Simulation summary

cubic RuO₄ [P4̄3n] was studied in r²SCAN+rVV10 shifted to the HSE06 gap, where its direct absorption onset at α = 10 μm⁻¹ equals 3.75 eV, its absorption coefficient at 589 nm from direct transitions equals 0.00 per μm and its η_max of an ideal 0.5 μm thick solar cell (direct transitions only) equals 0.8 %.

Within r²SCAN+rVV10 shifted to the HSE06 gap, cubic Cs₄CaCd₃Cl₁₂ [Im3̄m] is found to have a direct absorption onset at α = 10 μm⁻¹ of 5.53 eV, an absorption coefficient at 589 nm from direct transitions of 0.00 per μm and a η_max of an ideal 0.5 μm thick solar cell (direct transitions only) of 0.0 %.

Within r²SCAN shifted to the HSE06 gap, Rb4NaCu3F12 [I4/mmm] is found to have a direct absorption onset at α = 10 μm⁻¹ of 1.64 eV, an absorption coefficient at 589 nm from direct transitions of 39 per μm and a η_max of an ideal 0.5 μm thick solar cell (direct transitions only) of 30.2 %.

CaSc2O4 [Fd-3m] was studied in r²SCAN shifted to the HSE06 gap, where its direct absorption onset at α = 10 μm⁻¹ equals 6.13 eV, its absorption coefficient at 589 nm from direct transitions equals 0.00 per μm and its η_max of an ideal 0.5 μm thick solar cell (direct transitions only) equals 0.0 %.